Simulation summary

HSE06+rVV10 on r²SCAN+rVV10 geometries gives one K atom on free-standing monolayer h-BN with a single N vacancy (where it lands from above, in a periodic sheet of 71 atoms) a highest occupied level relative to vacuum on the atom side of -3.01 eV and an energy of the lowest unoccupied state referenced to the atom-side vacuum level of -1.26 eV.